Crystal, System, Method, Remark, "Infrared intensity (per cell, field normal to the surface) [km/mol]"
a-InGaZnO₄ (6.9 OH/nm²), "band of the O-H stretch of OH bonded to Ga (2 modes per cell) at the reacting site before the step O-H* + O-AlCl2* → (O)2AlCl* + HCl (earlier: AlCl3 monomer binds at O-H and loses Cl as HCl), slab model with a cell area of 1.2 nm²", rev-vdW-DF2, "not checked against measurements; one small patch, and a learned potential made the glass; other bonds also changed, which the equation doesn't show", 18